DFT results

At the TASK level, Li2Nb2Se3S [P3m1] shows an electron effective mass m* of 0.56 m₀. At the hybrid DFT (HSE06) level, Br4 Cr1 Li2 [C2/m] (+1.6% biaxial strain in (010), no Poisson relaxation) shows an electron effective mass m* of 1.70 m₀. According to DFT (r2SCAN), Ba1 Fe1 Lu1 O6 Sr1 [F$\bar{4}$3m] has an electron effective mass m* of 0.92 m₀. At the DFT (PBEsol) level, Na2SiSe3 [Cmc21] shows an electron effective mass m* of 0.28 m₀. At the DFT (r2SCAN) level, calcium zirconate (CaZrO$_3$) [R$\bar{3}$c] shows an electron effective mass m* of 0.73 m₀. According to MS1, Pb1 S1 Sr1 Te1 [R3m] has an electron effective mass m* of 0.24 m₀. At the DFT (LDA) level, Ge2 Se1 Te1 [Pmn2$_1$] (-1.2% biaxial strain parallel to (010)) (remark: doubtful: the gap is so narrow that the bands may be inverted) shows an electron effective mass m* of 0.35 m₀. According to DFT (PBEsol), Ca1 Cu1 La1 S3 [Cmcm] has an electron effective mass m* of 1.08 m₀. According to r2SCAN+D3(BJ), Cl7 Fe1 Te1 [P1] (at a pressure of 2 GPa) (remark: doubtful) has an electron effective mass m* of 5.02 m₀. According to hybrid DFT (HSE06), As1 Cd2 Na2 P1 [P$\bar{4}$m2] has an electron effective mass m* of 0.04 m₀. According to MGGAC, Rb2 Se5 [C2/m] (cell parameters taken from K$_2$Se$_5$) has an electron effective mass m* of 0.68 m₀. According to LAK, Hf1 S6 Zr2 [P$\bar{3}$m1] has an electron effective mass m* of 0.61 m₀.